Calculated properties

We ran DFT-r2SCAN on interstitial C at the asymmetric 61.9° grain boundary (1 -5 5)/(-7 -1 1) (Σ17) in bcc Mo (site ranked 27 of 64 from the most stable by a learned potential, 0.71 solute atoms per nm²) and found that its shortest carbon-molybdenum distance is 2.04 angstrom, its QTAIM (Bader) atomic charge of the C solute is -1.39 e and its Voronoi volume of the C solute is 11.8 Å3.